Calculated properties

Compound; Space group; System; Method; Remark; Weiss temperature θ from exchange constants fitted to HSE06 spin-configuration energies [K]
VO (vanadium monoxide); P6₃/mmc, no. 194; transition: Néel; HSE06 fit to orders; -; -2840
Sr₂IrO₅; Pnma, no. 62; transition: Néel; HSE06 fit to orders; from a doubtful fit; -131